DFT results

LAK gives a sheet of CdMn2Br6 (P-31m) (1 layer) (remark: doubtful: it includes the strain energy of another functional's geometry) a formation energy of -1.36 eV per atom.
hybrid DFT (HSE06) gives VPt (P4/mmm) (remark: doubtful: it includes the strain energy of another functional's geometry) a formation energy of -0.67 eV per atom.
DFT (LDA) predicts that the vanadium tantalum niobium carbide VTa3NbC5 (R3m) (remark: doubtful: it includes the strain energy of another functional's geometry) has a formation energy of -0.58 eV per atom.
MACE-MPA-0 (machine-learned potential) gives Ba3La3As2PSe3 (Cm) a formation energy of -1.73 eV per atom.
DFT (r2SCAN) predicts that a 2D slab of AuHS (Aem2) (1 layer thick) (remark: doubtful: it includes the strain energy of another functional's geometry) has a formation energy of -0.14 eV per atom.
rev-vdW-DF2 gives the hafnium titanium telluride Hf2TiTe6 (P-31m) a formation energy of -0.78 eV per atom.
DFT-PBEsol predicts that the calcium gallium tin germanide Ca4Ga8SnGe3 (I4/mmm) has a formation energy of -0.34 eV per atom.
DFT-PBEsol predicts that the Co-Pt-Ni compound CoPtNi2 (P4/mmm) has a formation energy of -0.05 eV per atom.
MACE-MPA-0+D3(BJ) (machine-learned potential) gives a sheet of Sc2S3 (P-3m1) (1 layer) a formation energy of -1.93 eV per atom.
DFT-PBEsol gives the potassium scandium oxide KScO2 (P63/mmc) a formation energy of -2.84 eV per atom.
DFT (LDA) gives MgHfPt2SbAs (Fdd2) (remark: doubtful: it includes the strain energy of another functional's geometry) a formation energy of -0.82 eV per atom.
r2SCAN+D3(BJ) predicts that NH4At (P-43m) has a formation energy of -0.50 eV per atom.
DFT (r2SCAN) gives Hf2RuAu6 (C2/m) a formation energy of -0.40 eV per atom.
DFT (r2SCAN) predicts that the Hf-Al-Ga compound Hf2Al5Ga (C222) has a formation energy of -0.42 eV per atom.
hybrid DFT (HSE06) gives the rubidium potassium sulfide RbKS (Pnma) a formation energy of -1.12 eV per atom.
HSE06+D3(BJ) gives a 2D slab of titanium molybdenum selenide TiMoSe4 (Cm) (1 layer thick) (remark: doubtful: it includes the strain energy of another functional's geometry) a formation energy of -0.69 eV per atom.
DFT (r2SCAN) predicts that Cs2CuMnI3Cl3 (Fmm2) has a formation energy of -1.40 eV per atom.
vdW-DF2 gives the niobium tungsten selenide Nb3WSe8 (Cm) (remark: doubtful: it includes the strain energy of another functional's geometry) a formation energy of -0.57 eV per atom.
DFT (LDA) gives the Hf-Zn-Ga compound HfZn3Ga3 (R-3m) (remark: doubtful: it includes the strain energy of another functional's geometry) a formation energy of -0.18 eV per atom.
DFT (LDA) predicts that Pb2Ti4O9Cl2 (C2/m) has a formation energy of -2.85 eV per atom.
TM gives CuNi2In (Cmcm) (remark: doubtful: it includes the strain energy of another functional's geometry) a formation energy of -0.11 eV per atom.
DFT (LDA) gives the Ru-Co-Cu compound RuCo5Cu2 (P-6m2) (remark: doubtful: it includes the strain energy of another functional's geometry) a formation energy of 0.16 eV per atom.
In the lab, MgMoO4 (monoclinic, C2/m) shows a formation enthalpy of -1400.4 kJ/mol (298 K). DFT (LDA) predicts that wolframite-type MgMoO4 (remark: doubtful: it includes the strain energy of another functional's geometry) has a formation energy of -2.49 eV per atom.
hybrid DFT (HSE06) predicts that the Mg-Rh-Pd-Au compound Mg4RhPd2Au (R-3m) (remark: doubtful: it includes the strain energy of another functional's geometry) has a formation energy of -0.74 eV per atom.